Calculated properties

formula  case  method  remark  result
gas-phase reaction of MoCl5 with HN(CH3)2 to form Mo(N(CH3)2)Cl4 by proton transfer and HCl elimination  -  ωB97M-V//ωB97X-D3(BJ)  this method missed its lab check on transition metals' reaction enthalpies  ΔH_rxn at 298 K -43.7 kJ/mol; ΔG_r at 1 bar and 100 °C -38.7 kJ/mol; ΔG_r at 1 bar and 200 °C -36.7 kJ/mol; ΔG_r at 1 bar and 300 °C -34.8 kJ/mol; ΔG_r at 1 bar and 400 °C -32.9 kJ/mol
amorphous Si3N4 surface with 4.3 NH2 nm⁻² and 4.3 NH nm⁻²  reaction N-H* + MoCl5 → N-MoCl4* + HCl at a full inhibitor layer of benzenethiol (bound by PhSH + NH2* → C6H5S* + NH3; 3.4 per nm²), 10 Pa gas pressure, 1.16 nm² cell  transition-state theory on r2SCAN+rVV10  not checked against measurements; its edge-sharing tetrahedra may be unusually reactive; one patch of a glass that a learned potential made; the slab has a lower form; with estimated vibrations  log10 of the net rate per site in s⁻¹ at 250 °C, ignoring competing reactions -22.6; log10 of the net rate per site in s⁻¹ at 400 °C, ignoring competing reactions -18.1; log10 of the net rate per site in s⁻¹ at 550 °C, ignoring competing reactions -15.1